First-principles data

formula & space group & system & functional & remark & highest phonon wavenumber at q = 0 (without LO–TO splitting) [cm-1] \\
\hline
C15 ZrMo₂ & No. 227 & +0.8% biaxial strain parallel to (001) & EAM (force field) & without LO-TO splitting & 306 \\